First-principles data

| formula | symmetry | method | Voigt–Reuss–Hill shear modulus [GPa] | isotropic Young's modulus in the Voigt–Reuss–Hill (VRH) scheme [GPa] | Poisson's ratio (Hill) | longitudinal wave speed c<sub>L</sub> in a polycrystal [km/s] | transverse sound velocity v<sub>t</sub> of the polycrystalline aggregate [km/s] | Debye temperature Θ<sub>D</sub> from the average sound velocity [K] |
|---|---|---|---|---|---|---|---|---|
| IrPdSi2 | Pmc21 | MACE-MPA-0 (machine-learned potential) | 73.83 | 193.5 | 0.310 | 5.176 | 2.715 | 369.0 |